First-principles data

[r²SCAN] AuPd4Hf9 (space group P4/mmm, no. 123): formation energy per atom = -0.5 eV/atom
[r²SCAN] Cr3Nb2Si (space group P6_3/mmc, no. 194): incompressibility = 240 GPa
[r²SCAN] Mg2Sr2Li2SiTe3 (space group P-3m1, no. 164): r2SCAN high-frequency relative permittivity = 6.92
[r²SCAN with independent particles and HSE06's gap] ThY2SiON4 (space group I4/mcm, no. 140), gap: HSE06, wavelength: 589, thickness: 500: spread in the absorption edge across light polarizations = 0.48 eV, α(589 nm) = 0.00 per μm, theoretical maximum solar cell efficiency for a film 500 nm thick = 1.9 %, electronic contribution to the relative permittivity at the independent-particle level = 6.29, reciprocal dispersive power = 18.6
[r²SCAN] (120)-oriented Al4ThC4 surface (space group I4/m, no. 87): surface energy σ = 1.6 J/m^2
[r²SCAN] Ca5Si3 (space group P63/mcm), (10-12) surface: surface energy σ = 0.6 J/m^2
[r²SCAN] kesterite-type ZnAg2GeS4: formation energy per atom = -0.5 eV/atom; vs experiment: ZnAg2GeS4 (phase not stated): formation enthalpy = -448.9 kJ/mol, or -0.5816 eV/atom (298.15 K, from equilibrium with GeS, Ge and ZnS, extrapolated from about 500 K, EMF of galvanic cells)
[r²SCAN] (100)-oriented Al3Au2AgO6 surface (space group C2/m, no. 12): surface energy σ = 1.0 J/m^2